Simulation summary

LaF3 (bulk) (space group P-3c1), etch reaction LaF3(s) + Hacnac(g) → LaF2(acnac)(g) + HF(g) (acnac = 4-iminopent-2-en-2-olate)
functional: r2SCAN+rVV10
overall reaction energy per atom removed: 4.58 eV